DFT results

At the LAK on r2SCAN geometries level, a Ga atom (bonded to 5 O; 2.73 Å from the defect) at an O vacancy (charge +2; the missing O was bonded to 3 In and 1 Ga; nearest metals In at 2.4 Å, In at 2.6 Å, Ga at 2.7 Å, In at 3.0 Å and Zn at 3.6 Å) in low-density amorphous InGaZnO₄ (4.75 g/cm³) (remark: such values missed their lab check; a learned potential made the glass; the structure isn't a minimum in HSE06; includes a lasting rearrangement of the glass) shows a quadrupole coupling C_Q of ⁷¹Ga of -21.2 MHz.

According to rev-vdW-DF2, a pseudomorphic Rh film on Fe(100) (remark: the same calculation in r2SCAN+rVV10 missed its lab check on wetting) has an energy per atom to add monolayer 1 from the unstrained bulk metal (negative if it wets) of -0.29 eV, an energy per atom to add monolayer 2 from the unstrained bulk metal of 0.35 eV, an energy per atom to add monolayer 3 from the unstrained bulk metal of -0.03 eV, a change in surface energy from the first monolayer, against the bulk metal of -0.58 J/m², a binding energy per atom of the first monolayer against free atoms (positive if bound) of 6.40 eV and an energy per atom to bury the first monolayer under the substrate's top layer of 0.28 eV.

According to ωB97M-V//r2SCAN+rVV10, the reaction O-H* + SiH(NMe2)3 → O-Si(NMe2)3* + H2 (SiH(NMe2)3 = tris(dimethylamino)silane) on amorphous SiO₂ surface bearing 4.1 OH groups per nm² (1.45 nm² supercell) (remark: not checked against measurements; one patch of a glass that a learned potential made; the slab has a lower form) has a reaction energy (from the separated reactants to the adsorbed products) of -1.96 eV, a reaction energy (from the separated reactants to the separated products) of -1.87 eV, a reaction energy (from the separated reactants to the separated products, with the surface annealed) of -1.96 eV and a desorption energy of the gaseous product of 0.08 eV.

At the rev-vdW-DF2 with spin-orbit coupling level, a 4-layer stack of InSe in AbbA CaaC BccB CbbC stacking (anion positions in capital letters, lowest atomic plane first) (remark: not checked against measurements) shows a calculated band gap of 0.6 eV.

According to RPBE//rev-vdW-DF2, the decomposition of adsorbed SiH₃N(C(CH₃)(NCH(CH₃)₂))(CH(CH₃)₂) to adsorbed SiH₂N(C(CH₃)(NCH(CH₃)₂))(CH(CH₃)₂) and an adsorbed hydrogen atom on the silicon-terminated (111) surface of NiSi₂ has an energy of the transition state relative to the gas-phase reactant of 2.19 eV.

At the r2SCAN+rVV10//rev-vdW-DF2 level, Al(CH₃)₃/Al-terminated RuAl(100) with an Ru precoverage of 22.3 nm⁻² (surface cell area 1.07 nm²) (remark: the same calculation in rev-vdW-DF2 missed its lab check on clean surfaces; the program warned about an electronic state; an adsorbed state may be short-lived; it may split as it lands; the layer is metastable) shows an adsorption energy (negative if bound) of -3.90 eV and a change in adsorption energy from the clean surface (positive if weaker) of -2.19 eV.

According to RPBE, the Vac_Si defect in HfSi (Pnma, orthorhombic) (remark: the same calculation in r2SCAN missed its lab check on diffusion in compounds) has an effective formation energy (stoichiometric crystal at 300 °C) of 2.00 eV.

At the ωB97X-D3(BJ) level, the gas-phase ligand exchange Si(CH3)3(N(CH3)2) + AlCl3 → SiCl(CH3)3 + Al(N(CH3)2)Cl2 shows a reaction entropy at 298 K and 1 bar of -3.8 J/(mol K) and a zero-point contribution to the reaction enthalpy of 1.2 kJ/mol.

At the r2SCAN ΔSCF on r2SCAN+rVV10 geometries level, a C atom (bonded to 3 H and C; 2.2 Å above the adsorbate-free surface's top heavy atom) of intact adsorbed iPrOH on OH-terminated anatase TiO₂(001) (4.7 terminal OH nm⁻²) (adsorbate coverage of 0.78 per nm²) (remark: the real surface's full reconstruction is left out) shows a core-level C 1s binding energy (from the vacuum level of the adsorbate-free surface, calibrated to one measured line) of 290.29 eV.

At the LAK + Landauer transport level, the Σ67 (972)[-111] symmetric tilt grain boundary in bcc W (remark: the same calculation in r2SCAN missed its lab check) shows a specific resistance of 1.59 fΩ m², a mean electron reflection probability of 53.2 % and a Landauer conductance per area of 0.3347 ×10¹⁵ S/m².

At the DFT-LDA level, wurtzite AlN doped with 16.7% Gd on the cation sites ((0001) layer under equibiaxial strain of -2%, one Al₄₀Gd₈N₄₈ special quasi-random cell, domain-wall-free polarity inversion through the h-BN-like layered structure) (remark: the same calculation in r2SCAN+rVV10 missed its lab check; real films switch at far lower fields) shows an intrinsic coercive field from the path's steepest slope (forward) of 45.0 MV/cm and an intrinsic coercive field from the path's steepest slope (backward) of 44.1 MV/cm.

According to optB88-vdW//PBE0-D3(BJ), the gas-phase reaction AlH2(MeCp) → AlH2 + MeCp (remark: not checked against measurements) has a reaction enthalpy at 298 K of 304.8 kJ/mol.

At the BEEF-vdW on rev-vdW-DF2 geometries level, an ordered monolayer of the phosphonic acid C4H11O3P (R-PO(OH)2 → RPO3* + H2, R = butyl) on bare Cu(111) surface (5.21 × 10¹⁴ molecules/cm², 2 per cell) (remark: not checked against measurements) shows a work function of the uncoated surface of 4.99 eV.

According to HSE06+rVV10 on r2SCAN+rVV10 geometries, one Pb atom on free-standing graphene with a divacancy whose 4 rim atoms each carry one H (remark: the same calculation in r2SCAN+rVV10 missed its lab check) has a binding energy (at its deepest site, against the free atom, positive if bound) of 1.08 eV, an energy relative to the free atom (at the transition state for passing through) of 2.95 eV, an energy relative to an adatom on the pristine sheet (at its deepest site) of -0.62 eV and an energy relative to an adatom on the pristine sheet (at the transition state for passing through) of 3.41 eV.

At the r²SCAN level, C on Si's site in ZrSi (Cmcm) shows a relaxation volume (192-site supercell) of -9.5 Å³, a distance from the defect atom to the nearest Si atom of 2.27 Å, a displacement of the C defect atom from the center of its site of 0.31 Å and a Bader charge of the C defect atom of -1.75 e.

At the rev-vdW-DF2 level, Ag/β-Mo₂N(001) (single adatom, clean surface) shows a distance to the nearest Mo atom (at its lowest site) of 2.88 Å, a height above the clean surface's outermost atom (at its lowest site) of 1.67 Å, a Bader charge (at its lowest site) of -0.30 e and a magnitude of its Hirshfeld spin moment (at its lowest site) of 0.00 μB.